Calculated properties

HSE06 gives a Ni_In center in ordered In₀.₁₂₅Al₀.₈₇₅N in Cm (ordered phase of the alloy) a distance between Ni and its nearest neighbor N in the +1 charge state of 1.88 Å, a magnitude of the Ni displacement from its lattice site for defect charge +1 of 0.01 Å, a distance between Ni and its nearest neighbor N in the 0 charge state of 1.92 Å, a magnitude of the Ni displacement from its lattice site for defect charge 0 of 0.02 Å, a distance between Ni and its nearest neighbor N in the -1 charge state of 2.00 Å and a magnitude of the Ni displacement from its lattice site for defect charge -1 of 0.03 Å.
DD-RSH-CAM predicts that a Ni_In center in w-indium nitride (remark: this charge state isn't settled) has a distance between Ni and its nearest neighbor N in the +3 charge state of 1.90 Å, a magnitude of the Ni displacement from its lattice site for defect charge +3 of 0.84 Å, a distance between Ni and its nearest neighbor N in the 0 charge state of 1.97 Å and a magnitude of the Ni displacement from its lattice site for defect charge 0 of 0.01 Å.